DFT results

Zn₃Cd₂MgO₆ (space group P3m1), neutral Zn vacancy defect (site 3 of 3), 36-atom supercell by PBE => average displacement of first-nearest-neighbor atoms away from the defect site 0.517 Å, maximum host-atom displacement 0.643 Å